DFT results

* AlB2-type TiB2 (P6/mmm), Ge(Ti) defect, site fraction 1/8: r²SCAN lattice constant a 3.013 Å, c lattice constant 3.313 Å, avg. dopant–NN distance (12 neighbors) 2.444 Å, relative change in volume per atom 2.034 %
* W2MoReS8 (Imm2), neutral Mo(W) defect, 24 atoms/cell: r²SCAN+rVV10 (remark: doubtful: the cell may not be fully relaxed) maximum host-atom displacement 0.013 Å
* Mg4AgGa5 (P4/mmm), (110) surface plane, 4.2 Å thick film: PET-MAD-S 1.6 (machine-learned potential) γ_surf 0.70 J m⁻²
* Mo3Se3STe2 (Cm): rVV10 hole effective mass mh* harmonically averaged over directions 1.066 m0, Hill-averaged shear modulus GH 28.93 GPa, E_Hill 71.92 GPa, highest Γ-point phonon frequency of the simulation cell 365.6 cm-1, ΔH_mix relative to Mo3S4Te2 (Cm) and Mo3Se4Te2 (Cm) 4.364 meV per atom, Hill-averaged Poisson ratio 0.243
* GaAl3P2As2 (Amm2), neutral P(Ga) defect, 32-atom supercell, referenced to the pure elements: GGA-PBEsol ΔEf 2.38 eV
* Ga8AlInAs2P8 (C2): GGA-PBEsol ΔH_mix relative to Ga4AlAsP4 (Imm2) and Ga4InAsP4 (Imm2) -0.726 meV per atom, hole effective mass mh* harmonically averaged over directions 0.197 m0
* WC-type MoP, Zn(Mo) defect, site fraction 1/27: r²SCAN substitution energy 3.00 eV
* Co2PdAl3 (P4/mmm), neutral v(Pd) defect, 24 atoms/cell: HSE N(E) within ~0.4 eV of EF 0.181 states/eV per atom
* V2AlC MAX phase (P63/mmc), Cr(V) defect, site fraction 1/16: r²SCAN substitution energy 1.09 eV
* SrZn3Ga (I4mm), Al(Ga) defect, site fraction 1/5: GGA-PBEsol substitution energy 0.42 eV
* WMoSe3Te (P-6m2), neutral Te(W) defect, 48 atoms/cell: r²SCAN (remark: doubtful: the moment doesn't fit the electron count, so bands are partly filled on this k-mesh) net magnetic moment of the simulation cell (spin only) 1.152 Bohr magnetons, maximum atom-resolved spin moment 0.490 Bohr magnetons
* Cu5Al4 (I4/mmm), Ni(Cu) defect (next to 4 Al and 8 Cu), site fraction 1/15: r²SCAN N(E) within ~0.4 eV of EF 0.252 states/eV per atom
* LaFeSi3 (I4mm), (100) surface, 4.1 Å film: r²SCAN+rVV10 magnetic moment 0.56 μB per atom
* Zr3Zn4In2 (C2/m): GGA-PBEsol N(E) within ~0.2 eV of EF 0.452 states/eV per atom
* Na3Ca3AlP4 (P63mc), Si substituting for P (4-fold site), 1 in 16: DFT-LDA (remark: doubtful: it includes the strain energy of another functional's geometry) substitution energy 2.54 eV
* Ag3Al5 (P4/mmm), (110) surface plane, 4.0 Å thick film: r²SCAN ⟨dNN⟩ 2.783 Å, film thickness measured between the outermost atomic centers 2.066 Å, shortest nearest-neighbor distance 2.760 Å
* ZnAlPS (R3m): PET-MAD-S 1.6+D3(BJ) (machine-learned potential) minimum optical phonon frequency ω_min at the Γ point (imaginary modes negative) 88.88 cm-1
* In2Te (C2/m), (001) surface plane, 12.6 Å thick film: optB88-vdW (remark: doubtful: it includes the strain energy of another functional's geometry) γ_surf 0.20 J m⁻²
* NbNiSn (F-43m), (110) surface, 12.6 Å film: mBEEF WF 4.62 eV
* CoTi2Ge2 (P4/mbm): PET-OMat-S (machine-learned potential) minimum optical phonon frequency ω_min at the Γ point (imaginary modes negative) 64.97 cm-1
* Ti5CuSb2 (C2/c), Li(Cu) defect, site fraction 1/4: r²SCAN+rVV10 substitution energy 1.30 eV
* Sn3Te2S2 (P-1): HSE12s N(E) within ~0.4 eV of EF 0.315 states/eV per atom
* SrScPt2Zn (I-4m2), (100) surface plane, 10.4 Å thick film: HSE12s WF 3.47 eV
* Sc3InAl2N6 (Pm): WC computed largest energy gap near the Fermi level 1.000 eV, computed energy gap between occupied and unoccupied states 1.000 eV
* Ba8Ag2AsP (C2/m): r²SCAN enthalpy of formation -0.56 eV per atom
* VNbMo2O10 (P4mm), neutral Nb interstitial, 28-atom cell: r²SCAN maximum host-atom displacement 0.782 Å
* LiWF6 (Fm-3m), O(F) defect, site fraction 1/24: r²SCAN (remark: doubtful: it includes the strain energy of another functional's geometry) substitution energy -0.43 eV
* BaLaTi2O6 (P4/mmm): r²SCAN V/N 12.5 Å^3/atom
* Pt2NiAg (R-3m): GGA-PBEsol minimum optical phonon frequency ω_min at the Γ point (imaginary modes negative) 55.20 cm-1
* HfTa4Ti3Si4 (Amm2): GGA-PBEsol compression modulus 186 GPa
* AuAg (P-6m2): PET-MAD-S 1.6 (machine-learned potential) enthalpy of formation -0.03 eV per atom; vs experiment: Ag0.5Au0.5 (alloy, Fm-3m): formation enthalpy = -0.95 kcal/mol (solid solution)
* Pb8S6SeTe (P2/m), Sn substituting for Pb (site 3 of 4), 1 in 16: DD-RSH-CAM computed largest energy gap near the Fermi level 0.300 eV, computed energy gap between occupied and unoccupied states 0.300 eV